VSe5 [Cmcm] | HSE12s (remark: doubtful: the k-mesh, or the interpolation on it, may be too coarse) | DOS within ~0.4 eV of EF 0.126 states/eV per atom
CdHgS₂ [P3m1] | PBEsol | ΔEf -0.42 eV atom⁻¹
Cs₅AgBr₄(110) slab [I4/mmm], 14.5 Å thick film | PET-OMat-S (machine-learned potential) | surface energy γ 0.07 J m⁻²
NbVI6 [P-31m], neutral Cu interstitial, 24-atom cell | N12 (remark: doubtful: the moment doesn't fit the electron count, so bands are partly filled on this k-mesh) | M_tot per cell 6.828 Bohr magnetons | highest spin moment of any atom 2.169 Bohr magnetons
MoFe₂Pt₃(110) slab [P4/mmm], 3.8 Å thick film | LDA (remark: doubtful) | DOS within ~0.2 eV of EF 1.041 states/eV per atom
Pd₂₅Ge₉ [P3̄], platinum on the palladium site (next to 3 Ge and 9 Pd), 1 out of 25 | r2SCAN | length of lattice vector a 7.398 Å | unit cell dimension c 10.69 Å | average of the 12 shortest interatomic distances from the doping site 2.758 Å | ΔV/V (per-atom volumes) 0.177 %
Hf2ZrS3Se3 [R3] | TASK | calculated electronic band gap 1.46 eV
BaGa₂Ge₂(100) slab [I4/mmm], 4.5 Å thick film | r2SCAN+D3(BJ)-ATM | DOS within ~0.2 eV of EF 0.224 states/eV per atom